Calculated properties

[r2SCAN ΔSCF on r2SCAN+rVV10 geometries] adsorbate-free W(110), surface W atom (bonded to 10 W, and to N and C of the adsorbate; 0.1 Å above the adsorbate-free surface's top heavy atom) beside reacted Hf(NMe2)4 (split into C8H23HfN4 (on W) and H (on W)), areal coverage of 0.88 per square nanometer (remark: its lab check passed, but had no case like this; other products may be lower): core-level W 4f7/2 binding energy (from the Fermi level, calibrated to one measured line) = 31.42 eV, core-level W 4f7/2 binding-energy shift (relative to the substrate's own line) = 0.03 eV, initial-state part of the W 4f7/2 shift (relative to the substrate's own line) = 0.11 eV, final-state (screening) part of the W 4f7/2 shift (relative to the substrate's own line) = -0.08 eV